Simulation summary

ωB97M-V//ωB97X-D3(BJ) run on the gas-phase ion-pair formation e⁻ + GaF2I → GaF2⁺ + I⁻ + e⁻ (remark: not checked against measurements) finished: thermodynamic threshold energy at 0 K = 9.16 eV
CCSD(T)//ωB97X-D3(BJ) run on dissociative attachment process e + RuI₂ → I + RuI⁻ in the gas phase (remark: not checked against measurements) finished: thermodynamic threshold energy at 0 K = 1.07 eV
r2SCAN-D4//ωB97X-D3(BJ) run on gas-phase dissociative ionization e⁻ + Ge(CH2Ph)Cl3 → GeCl3⁺ + CH2Ph + 2 e⁻ (remark: not checked against measurements) finished: thermodynamic threshold energy at 0 K = 11.12 eV
PBE0-D3(BJ)//ωB97X-D3(BJ) run on gas-phase ion-pair formation e⁻ + tBuF → CH3CFCH3⁺ + CH3⁻ + e⁻, parent molecule: tert-butyl fluoride (remark: not checked against measurements) finished: thermodynamic threshold energy at 0 K = 10.81 eV
PBE0-D3(BJ)//ωB97X-D3(BJ) run on dissociative attachment process e + SiOCl₂ → Cl + SiOCl⁻ in the gas phase (remark: not checked against measurements) finished: thermodynamic threshold energy at 0 K = 1.24 eV
r2SCAN-D4//ωB97X-D3(BJ) run on electron-induced heterolytic cleavage MnF₂ → MnF⁺ + F⁻ in the gas phase (remark: not checked against measurements) finished: thermodynamic threshold energy at 0 K = 10.39 eV
B2GP-PLYP-D3(BJ)//ωB97X-D3(BJ) run on gas-phase ion-pair formation e⁻ + Ta(O)Me → TaO⁺ + CH3⁻ + e⁻ (remark: not checked against measurements) finished: thermodynamic threshold energy at 0 K = 10.48 eV
r2SCAN-D4//ωB97X-D3(BJ) run on gas-phase dissociative ionization e⁻ + SiMe(OEt)3 → SiMe(OEt)2 + OEt⁺ (rearranged) + 2 e⁻ (remark: not checked against measurements) finished: thermodynamic threshold energy at 0 K = 11.31 eV
PBE0-D3(BJ)//ωB97X-D3(BJ) run on the gas-phase dissociative ionization e⁻ + SiCl2(OSiH3) → SiCl2⁺ + SiH3O + 2 e⁻ (remark: not checked against measurements) finished: thermodynamic threshold energy at 0 K = 13.25 eV
PBE0-D3(BJ)//ωB97X-D3(BJ) run on Cl-atom loss on electron ionization of gaseous WCl₂(NH₂) (products: WCl(NH₂)⁺ + Cl + 2 e⁻) (remark: not checked against measurements) finished: thermodynamic threshold energy at 0 K = 11.89 eV
B2GP-PLYP-D3(BJ)//ωB97X-D3(BJ) run on gas-phase dissociative electron attachment e⁻ + GaCpCl2 → GaCl2 + Cp⁻ (remark: not checked against measurements) finished: thermodynamic threshold energy at 0 K = 0.91 eV
r2SCAN-D4//ωB97X-D3(BJ) run on appearance of F⁺ from gaseous CF₂I₂ under electron impact (co-products: CFI₂ + 2 e⁻) finished: thermodynamic threshold energy at 0 K = 22.12 eV
r2SCAN-D4//ωB97X-D3(BJ) run on electron-impact ion-pair formation from gas-phase B(SiH₃)₃ yielding B(SiH₃)₂⁺ and SiH₃⁻ (remark: not checked against measurements) finished: thermodynamic threshold energy at 0 K = 9.42 eV
r2SCAN-D4//ωB97X-D3(BJ) run on dissociation of an isolated PbBr₃ molecule into PbBr₂ and Br⁻ upon capture of a free electron (remark: not checked against measurements) finished: thermodynamic threshold energy at 0 K = -2.26 eV
PBE0-D3(BJ)//ωB97X-D3(BJ) run on I-atom loss on electron ionization of gaseous SiFBrI (products: SiFBr⁺ + I + 2 e⁻) (remark: not checked against measurements) finished: thermodynamic threshold energy at 0 K = 11.27 eV
ωB97M-V//ωB97X-D3(BJ) run on the gas-phase dissociative ionization e⁻ + W(C6H6)(CO)3 → W(CO)3⁺ + C6H6 + 2 e⁻ (remark: not checked against measurements) finished: thermodynamic threshold energy at 0 K = 11.19 eV
ωB97M-V//ωB97X-D3(BJ) run on gas-phase dissociative electron attachment e⁻ + IrCp(CO)(PF3) → IrCp(CO) + PF3⁻ (remark: not checked against measurements; a ground state's spin is unsure) finished: thermodynamic threshold energy at 0 K = 3.28 eV
ωB97M-V//ωB97X-D3(BJ) run on dissociative electron capture by gaseous C₇F₈ to form the C₆F₅⁻ anion and neutral CF₃, parent molecule: octafluorotoluene (remark: not checked against measurements) finished: thermodynamic threshold energy at 0 K = 1.48 eV
PBE0-D3(BJ)//ωB97X-D3(BJ) run on gas-phase dissociative ionization e⁻ + AlMe(OiPr) → Al(OiPr) + CH3⁺ + 2 e⁻ (remark: not checked against measurements) finished: thermodynamic threshold energy at 0 K = 11.45 eV
CCSD(T)//ωB97X-D3(BJ) run on appearance of O⁺ from gaseous FNO under electron impact (co-products: NF + 2 e⁻) (remark: not checked against measurements) finished: thermodynamic threshold energy at 0 K = 19.23 eV
PBE0-D3(BJ)//ωB97X-D3(BJ) run on the gas-phase dissociative electron attachment e⁻ + AlMe2(NH2) → AlMe(NH2)⁻ + CH3 (remark: not checked against measurements) finished: thermodynamic threshold energy at 0 K = 2.60 eV
r2SCAN-D4//ωB97X-D3(BJ) run on electron-induced heterolytic cleavage CuCl(CO) → Cu(CO)⁺ + Cl⁻ in the gas phase (remark: not checked against measurements) finished: thermodynamic threshold energy at 0 K = 8.58 eV
r2SCAN-D4//ωB97X-D3(BJ) run on the gas-phase dissociative electron attachment e⁻ + RuOF4 → RuF4⁻ + O (remark: not checked against measurements) finished: thermodynamic threshold energy at 0 K = -0.23 eV
ωB97M-V//ωB97X-D3(BJ) run on dissociation of an isolated ScCl₂Br molecule into ScClBr and Cl⁻ upon capture of a free electron (remark: not checked against measurements; unsure, as CCSD(T) disagrees) finished: thermodynamic threshold energy at 0 K = 1.46 eV